Task: estimate the HSE06-D3(BJ)//r2SCAN+rVV10 result for the etch step (*O)SiF3 + ClF3(g) → *OClF2 + SiF4(g) (ClF3 breaking the last Si-O back bond; once the site has reacted with 2 HF) on α-cristobalite SiO2(101) with 4.9 single silanols per nm² (1.63 nm² cell).
Answer: calculated energy gap E$_g$ of the thin slab with its surface states prior to the reaction 7.73 eV, vacuum-referenced highest occupied eigenvalue of the slab prior to the step -9.20 eV, lowest unoccupied orbital energy of the initial slab on the absolute vacuum scale -1.47 eV, calculated electronic gap of the thin product slab (surface states included, no gas-phase products present) 4.99 eV, highest occupied energy level of the slab relative to vacuum after the reaction step and removal of any gaseous product -9.34 eV and lowest unoccupied energy level of the slab relative to vacuum after the reaction step and removal of any gaseous product -4.35 eV